PET-MAD-S 1.6 (machine-learned potential) gives SbGa₄PAs₄ (R3m, rhombohedral) an elastic stiffness c11 of 100.4 GPa, an elastic stiffness c12 of 43.08 GPa, an elastic stiffness c13 of 28.90 GPa, an elastic stiffness c33 of 104.1 GPa and an elastic stiffness c44 of -39.71 GPa. PET-OMat-S (machine-learned potential) predicts that NaTlIn₂ICl₃ (Pm, monoclinic) has a VRH shear modulus G of 4.06 GPa, a Young's modulus (Voigt–Reuss–Hill average) of 10.57 GPa, a VRH Poisson's ratio of 0.300, a longitudinal acoustic velocity (polycrystalline average) of 1.818 km s⁻¹, a polycrystalline shear wave velocity of 0.972 km s⁻¹ and a Debye temperature Θ_D from the average sound velocity of 100.5 K. vdW-DF3-opt2 gives cuprous telluride (C2/m, monoclinic) a formation energy from the elements of 0.00 eV per atom. Experiment gives Cu2Te (phase not stated) a formation enthalpy of -10 kcal/mol, or -0.145 eV/atom (298 K). HSE06 gives YHf₂NbO₈ (I4̄m2, tetragonal) an electron effective mass m* of 0.75 m₀. DD-RSH-CAM gives Al₆N₅As (R3, rhombohedral) ((0001) in-plane biaxial strain of +1%) a computed E_g (direct) of 3.368 eV. MS0 gives UPtGa₅ (P4/mmm, tetragonal) (remark: doubtful) a magnetization M of 0.10 Bohr magnetons per atom. SCAN predicts that Co₃GaAl₂ (P4/mmm, tetragonal) has a D(E) averaged from about 0.4 eV below to about 0.4 eV above E_F of 0.494 states/eV per atom. r2SCAN gives zirconium monoboride (Pnma, orthorhombic) a lattice parameter a of 6.627 angstrom, a b lattice parameter of 3.254 angstrom, a lattice constant c of 5.043 angstrom, a theoretical density of 6.233 g/cm3 and a mean NN distance of 2.208 angstrom. In the lab, ZrB (NaCl type, Fm-3m) shows a density of 6.7 g/cm³ (X-ray). AM05 gives As9Se4S2 (P-1) (remark: doubtful: it includes the strain energy of another functional's geometry) a formation energy from the elements of -0.04 eV per atom. PBEsol predicts that Li₂AgF₃ (P3̄m1, trigonal) (P = 4.5 GPa) (remark: doubtful: two programs disagree under PBEsol) has an electron effective mass m* of 1.10 m₀. PBEsol gives PtCo₃Ag₃Cu (P4̄m2, tetragonal) a computed bandgap energy of 0.00 eV. DD-RSH-CAM gives C4Cl6 (C2/m) (at 3 GPa) a computed E_g (direct) of 7.441 eV.